Simulation summary

orthorhombic Al3Nd2Pt4 in #64 | DFT (r2SCAN) | formation energy -1.2 eV per atom
Er2Pd3Ga5 in Cmc21, (021) surface | DFT (r2SCAN) | surface energy 1.3 J/m²
tetragonal bismuth oxyselenide in #139 | r2SCAN+rVV10 | shear modulus 33 GPa | Young's modulus 89 GPa; vs expt.: Young's modulus 59.9 GPa
PrZnSbO in P4/nmm | DFT (r2SCAN) | lattice thermal conductivity in its best direction at 300 K by the Boltzmann equation in r2SCAN 4.43 W/(m K)
trigonal Bi4CaMg5 in #164 | r2SCAN+rVV10 | shear modulus 21 GPa | Young's modulus 54 GPa
orthorhombic Cu2MgS2Se2Si in #31, temperature: 300 | Boltzmann equation in r2SCAN | mean lattice thermal conductivity at 300 K by the Boltzmann equation in r2SCAN 4.00 W/(m K) | lattice thermal conductivity in its worst direction at 300 K by the Boltzmann equation in r2SCAN 3.26 W/(m K) | ratio of the best direction's lattice thermal conductivity to the worst's at 300 K by the Boltzmann equation in r2SCAN 1.45 | mean width of the phonons, as a share of their frequency, at 300 K by the Boltzmann equation in r2SCAN 2.75 % | share of the lattice thermal conductivity that is tunnelling between modes at 300 K by the Boltzmann equation in r2SCAN 4.01 %
LiCaPd in Pnma | r2SCAN, for the best-conducting or the mean polarisation | energy of the lowest plasmon for the best-conducting or the mean polarisation 9.06 eV
monoclinic Ba3Sb4Zn2(10-1) surface in #12 | r2SCAN+rVV10 | surface energy 0.6 J/m²
cubic BeTe4Zn3 in #215 | r2SCAN+rVV10, harmonic | root-mean-square displacement of Te along one axis at 298 K by r2SCAN with dispersion forces 0.0986 Å
Ba5As3O in I4/mcm | DFT (r2SCAN) | density 5.19 g/cm³ | energy above competing phases 40 meV/atom | cohesive energy 4.04 eV/atom
rhombohedral BiGdTe3 in #160 | DFT (r2SCAN) (remark: the magnetic order is undecided) | magnetic moment 1.4 μB per atom
tetragonal In4Se in #87 | r2SCAN+rVV10 | formation energy -0.1 eV per atom
tetragonal In2SiTe(101) surface in #122 | r2SCAN+rVV10 (remark: may be polar) | surface energy 0.7 J/m²
CdZnSn2Sb4 in I-4 | HSE06+D3 | formation energy 0.0 eV per atom
rhombohedral ordered MgTe0.25Se0.75 in #160 | r2SCAN+rVV10 | density 3.45 g/cm³ | energy above competing phases 37 meV/atom | cohesive energy 3.56 eV/atom
Mg2Cd3Se5 in I-4m2 | DD-r2SCANH with spin-orbit coupling | calculated band gap 2.7 eV
orthorhombic ErO4Rb5 in #59 | a thermal average over PBEsol's bands (fitted to HSE06's) | electrons' conductivity mass on HSE06's bands 0.469 mₑ
CdGa4As4S in R3m | r2SCAN+rVV10 | density 5.23 g/cm³ | energy above competing phases 7 meV/atom | cohesive energy 3.38 eV/atom
Sr2MnSbO6 in I4/m, (112) surface | DFT (r2SCAN) | surface energy 1.3 J/m²
chalcopyrite silver aluminium sulfide | B3LYP | formation energy -1.0 eV per atom
half-Heusler NiSbZn(100) surface, no spin | DFT (r2SCAN) | work function 4.3 eV
orthorhombic copper tetraborate in #63 | r2SCAN+U | shear modulus 144 GPa | Young's modulus 356 GPa
pyrochlore indium germanate | Kwant, on bands from HSE06 with spin-orbit coupling (remark: or more) | tunnelling resistance at zero bias 5 log₁₀ of Ω cm²
cubic B12CaNd in #225 | DFT (r2SCAN) | formation energy -0.5 eV per atom